Computed values

ScTiPt2 in P4/mmm, on the lattice of ScTiNi2 by hybrid DFT (HSE06) => DOS near EF (about ±0.2 eV) 0.696 states/eV per atom, average Fermi velocity 5.747 10⁵ m/s
TiNiSi4 in R-3m, #166 by DFT (r2SCAN) => DOS near EF (about ±0.2 eV) 0.325 states/eV per atom, ħω_p (directional average) 3.255 eV, (ρλ)_avg over directions 21.66 10⁻¹⁶ Ω m², ρλ figure of merit for basal-plane transport 24.25 10⁻¹⁶ Ω m²
MoRuIrO6 in P3m1, #156, (0001) in-plane biaxial strain of -0.5% by hybrid DFT (HSE06) => DOS near EF (about ±0.2 eV) 0.159 states/eV per atom, degree of spin polarisation around EF 18.51 %, highest spin magnetic moment among all atomic sites 1.401 μ_B, strain energy 0.905 meV/atom, avg. in-plane stress (+ = tension) -3.134 GPa
Co5SbTe2 in I4/mmm, #139 by rVV10 => DOS near EF (about ±0.2 eV) 1.187 states/eV per atom, Voigt–Reuss–Hill shear modulus 33.08 GPa, VRH Young's modulus 82.64 GPa, elastic stiffness coefficient c11 149.1 GPa, elastic stiffness coefficient c12 22.35 GPa, elastic stiffness coefficient c13 33.85 GPa
YCu4Zn2 in I4/mmm, #139, (001) in-plane biaxial strain of +0.75% by BLYP => DOS near EF (about ±0.2 eV) 0.460 states/eV per atom
La3SbTe2 in Immm by OFR2 => DOS near EF (about ±0.2 eV) 0.584 states/eV per atom
Hf3Se4Te2 in C2/m, -4.5% biaxial strain in the (100) plane by r2SCAN+D3(BJ) => DOS near EF (about ±0.2 eV) 0.149 states/eV per atom, strain energy 25.65 meV/atom, avg. in-plane stress (+ = tension) -2.771 GPa
La3ZnIn2 in P4/mmm, #123, (001) in-plane biaxial strain of +2.25% by WC => DOS near EF (about ±0.2 eV) 0.889 states/eV per atom, strain energy 4.981 meV/atom, avg. in-plane stress (+ = tension) 1.180 GPa